DFT results

Formula & Case & Method & Spin polarization P close to the Fermi level [%] & Maximum site-projected spin moment [μ_B] \\
\hline
Au & (111)-oriented film, ≈9 Å thick, Au → Fe substitution at the outermost Au sites & revPBE & -52.14 & 3.128 \\